{"formula": "wurtzite ZnSe", "sg": "P63mc", "case": "(10-10) surface, 13.8 Å film", "measured": "ZnSe (F-43m): ionisation energy = 6.7 eV (sum of band gap and electron affinity)", "xc": "WC", "valence band maximum below the vacuum level [eV]": 5.68}
{"formula": "trigonal ordered Mg0.5Cd0.25Zn0.25S(11-20) surface", "sg": "P3m1, No. 156", "case": "4.0 Å film", "xc": "RPBE", "valence band maximum below the vacuum level [eV]": 6.22}